Calculations on Ti2Al3C4 (P63/mmc) with PBE yield a shear modulus of 142 GPa and an elastic modulus of 343 GPa.
With r2SCAN, we obtain for D019 Ni$_{3}$Sn a shear modulus of 74 GPa and an elastic modulus of 197 GPa.